Simulation summary

r2SCAN+rVV10 predicts that Zn$_2$Eu$_2$P$_3$ (No. 12) has a G of 48 GPa and an elastic modulus (E) of 116 GPa. r2SCAN+rVV10 predicts that Ag2ZnSnTe2S2 (Fmm2) has a G of 15 GPa and an elastic modulus (E) of 40 GPa. r2SCAN gives WZr$_8$Hf$_7$O$_{32}$ (No. 121) a G of 67 GPa and an elastic modulus (E) of 181 GPa. r2SCAN predicts that Al$_7$Mg$_5$O$_{16}$ (No. 10) has a G of 88 GPa and an elastic modulus (E) of 228 GPa.